DFT results

According to r2SCAN meta-GGA, the (001) surface of orthorhombic SrPbO3 in Pnma (ending in 2 O over O) has an outward displacement of the outermost O atoms relative to the slab centre of -0.26 Å.

According to r2SCAN meta-GGA, the (11-20) face of hexagonal Ta-Zn compound TaZn2 in P63/mmc (Zn-terminated, with Ta2Zn2 beneath) has an outward displacement of the outermost Zn atoms relative to the slab centre of 0.00 Å.

According to r2SCAN+U, the (001) face of ferrotapiolite (FeTa2O6) (terminated by half a plane of FeO2, with Ta beneath) has an outward displacement of the outermost Fe atoms relative to the slab centre of 0.09 Å.

At the r2SCAN+rVV10 level, the (001) surface of Ba7TeSe5 in Cmcm (ending in half a plane of BaTe over Ba) shows an outward displacement of the outermost Ba atoms relative to the slab centre of 0.03 Å and an outward displacement of the outermost Te atoms relative to the slab centre of -0.71 Å.

According to r2SCAN meta-GGA, the (100) face of monoclinic YP3O9 in P21/m (O-terminated, with 5 O beneath) has an outward displacement of the outermost O atoms relative to the slab centre of -0.10 Å.

According to r2SCAN meta-GGA, the (111) surface of In in Fm-3m (ending in In over In) has an outward displacement of the outermost In atoms relative to the slab centre of 0.09 Å.

At the r2SCAN+rVV10 level, the (331) face of cubic Rb2S (Rb-terminated, with S beneath) shows an outward displacement of the outermost Rb atoms relative to the slab centre of 0.02 Å.

According to r2SCAN meta-GGA, the (114) face of tetragonal Ti-Rh-In compound TiRh4In3 in I4/mmm (TiRh4In3-terminated, with TiRh4In3 beneath) has an outward displacement of the outermost Rh atoms relative to the slab centre of -0.17 Å and an outward displacement of the outermost Ti atoms relative to the slab centre of -0.20 Å.

According to r2SCAN+rVV10, the (201) face of orthorhombic thallium fluoride (TlF) in Pbcm (Tl-terminated, with F, Tl and F beneath) has an outward displacement of the outermost Tl atoms relative to the slab centre of -0.10 Å.

At the r2SCAN meta-GGA level, the (11-20) face of rhombohedral magnesium iridium oxide (Mg3IrO6) in R-3 (terminated by half a plane of Mg, with O beneath) shows an outward displacement of the outermost Mg atoms relative to the slab centre of -0.83 Å.

According to r2SCAN meta-GGA, the (010) face of monoclinic barium ruthenium oxide (BaRuO4) in P21/c (terminated by half a plane of O, with O, BaRuO, O, O, BaRuO, O, 2 O and O beneath) has an outward displacement of the outermost O atoms relative to the slab centre of -0.08 Å.

According to r2SCAN+rVV10, the (10-2) face of monoclinic MnSb2S4 (S-terminated, with S, S and Sb beneath) has an outward displacement of the outermost S atoms relative to the slab centre of 0.14 Å.

At the r2SCAN+rVV10 level, the (010) surface of Cu(OH)F in P21/c (ending in OH over CuF) shows an outward displacement of the outermost H atoms relative to the slab centre of -0.06 Å and an outward displacement of the outermost O atoms relative to the slab centre of -0.07 Å.

At the r2SCAN meta-GGA level, the (100) face of tetragonal nickel palladium aluminum phosphide (Ni4PdAlP) in P4/mmm (terminated by half a plane of Ni2Al, with Ni2PdP beneath) shows an outward displacement of the outermost Ni atoms relative to the slab centre of -0.14 Å and an outward displacement of the outermost Al atoms relative to the slab centre of -0.12 Å.

According to r2SCAN+rVV10, the (010) surface of C2H6KN4O4P in Fdd2 (ending in H (out of NH) over NH (out of NH2), CO, O, H (out of NH2), NH, KP, N (out of NH) and NH2) has an outward displacement of the outermost H atoms relative to the slab centre of 0.01 Å.

At the r2SCAN meta-GGA level, the (021) face of orthorhombic Ti in Cmcm (Ti-terminated, with Ti and Ti beneath) shows an outward displacement of the outermost Ti atoms relative to the slab centre of -0.23 Å.

At the r2SCAN meta-GGA level, the (100) surface of ErNiB4 in Pbam (ending in B over B, ErNiB, B, B, ErNiB, B, B, B and B) shows an outward displacement of the outermost B atoms relative to the slab centre of -0.28 Å.

At the r2SCAN meta-GGA level, the (001) face of monoclinic tantalum oxide (Ta12O29) in C2/m (terminated by 2 O, with O, 2 O and 3 Ta beneath) shows an outward displacement of the outermost O atoms relative to the slab centre of -0.12 Å.

According to r2SCAN meta-GGA, the (010) face of orthorhombic calcium titanium oxide (CaTi5O11) in Pnma (O-terminated, with O and Ti2O beneath) has an outward displacement of the outermost O atoms relative to the slab centre of 0.03 Å.

According to r2SCAN meta-GGA, the (021) surface of BaRh2Si9 in C2/c (ending in Si over BaRh) has an outward displacement of the outermost Si atoms relative to the slab centre of -0.51 Å.

At the r2SCAN+rVV10 level, the (010) face of triclinic AgC2S2O6F6 in P-1 (O-terminated, with F beneath) shows an outward displacement of the outermost O atoms relative to the slab centre of -0.04 Å.

At the r2SCAN+rVV10 level, the (111) face of monoclinic KHgSbS3 in C2/c (S-terminated, with Hg beneath) shows an outward displacement of the outermost S atoms relative to the slab centre of 0.06 Å.

According to r2SCAN meta-GGA, the (12-32) face of rhombohedral barium lanthanum indium oxide (Ba3LaInO6) in R-3c (terminated by half a plane of La2O2, with O, Ba and 2 O beneath) has an outward displacement of the outermost La atoms relative to the slab centre of 0.07 Å and an outward displacement of the outermost O atoms relative to the slab centre of -0.23 Å.

At the r2SCAN meta-GGA level, the (100) face of tetragonal Ta-W compound TaW in P4/nmm (TaW-terminated, with TaW beneath) shows an outward displacement of the outermost Ta atoms relative to the slab centre of -0.05 Å and an outward displacement of the outermost W atoms relative to the slab centre of -0.16 Å.